Calculated properties

amorphous SiO2 surface carrying 4.1 × 10¹⁴ OH/cm², band of the bend of OH bonded to Si (the 3rd highest in wavenumber of 3 such; one mode per cell) at the reacting site before the step O-H* + O-Si(nPr)Cl2* → (O)2Si(nPr)Cl* + HCl (earlier: Si(nPr)Cl3 binds at O-H and loses Cl as HCl), 1.5 nm² cell by r2SCAN+rVV10 (remark: not checked against measurements; one small patch, and a learned potential made the glass) => IR band intensity per simulation cell (electric field along the surface normal) 18 km/mol